DFT results

According to HSE06 + SOC, inverse perovskite Sr3GeO in Pnma has a undoped conductivity over relaxation time (b, 300 K) of 1.7e-06 ×10¹⁸ per Ω m s.